First-principles data

tetragonal YNb2Pd9 intermetallic [P4/mmm], neutral V_Nb, supercell size: 24 atoms by optB88-vdW -> mean density of states in a window of roughly ±0.4 eV centred on EF 0.404 states/eV per atom
tetragonal Mg2AgInSe4 (magnesium silver indium selenide) [I-42m] by DFT-HSE06 -> formation energy -1.0 eV/atom
orthorhombic MgIrP (magnesium iridium phosphide) [Pnma], (100) face, film thickness 12.7 Å by DFT-HSE06 (remark: doubtful) -> mean density of states in a window of roughly ±0.2 eV centred on EF 0.297 states/eV per atom
monoclinic Be2Cd2SnPb3As8 [C2] by DFT-HSE06 -> mean density of states in a window of roughly ±0.4 eV centred on EF 0.054 states/eV per atom
In2Al4P3As3 [P3m1], Ga substituting for In (next to 3 As and 1 P), 1 in 8 by AM05 (remark: doubtful: it includes the strain energy of another functional's geometry) -> substitutional energy -0.5 eV
YPd6Zn5 intermetallic, film, in (010) orientation,, ~12 Å slab cut parallel to the {110} planes of the tetragonal parent structure by MS1 -> vacuum work function 4.3 eV
NbW3Mo2C3 [P3m1], neutral Mo vacancy (site 1 of 2), 36-atom cell by DFT-HSE06 -> mean density of states in a window of roughly ±0.4 eV centred on EF 0.363 states/eV per atom
triclinic ScSe2 (scandium selenide) [P-1], two-dimensional (2D) nanosheet, 3L by DFT-r2SCAN -> ionisation energy 6.3 eV
cubic Zr4RuOs3Fe4Sn4 [P-43m] by OFR2 -> mean density of states in a window of roughly ±0.4 eV centred on EF 0.315 states/eV per atom
tetragonal V3Mo4 intermetallic [I4/mmm] by r²SCAN+SOC (remark: doubtful: it includes the strain energy of another functional's geometry) -> formation energy -0.1 eV/atom
Ag3Sn [I4/mmm], neutral Ag vacancy (site 1 of 2), 32-atom cell, Ag-rich by DFT-PBEsol -> defect formation energy 0.4 eV
cubic TiTaW2 intermetallic [F-43m], (110) face, film thickness 4.5 Å by DFT-HSE06 -> mean density of states in a window of roughly ±0.2 eV centred on EF 1.042 states/eV per atom